| formula | space group | case | functional | remark | result |
|---|---|---|---|---|---|
| Ba6ZrSe5S3 | Fmm2, no. 42 | - | r²SCAN | doubtful | hole mass (harmonic mean over directions) 0.808 m_e |
| Sc3Ni2Zn | P4/mmm, no. 123 | +1.2% biaxial strain in the (100) plane | r2SCAN-L | - | volume 16.8 Å³/atom |
| ordered HgS0.75Se0.25 | I4/mmm, no. 139 | - | PBEsol | - | formation energy -0.09 eV/atom |
| KTlS2 | P-6m2, no. 187 | - | r²SCAN | - | volume 30.4 Å³/atom |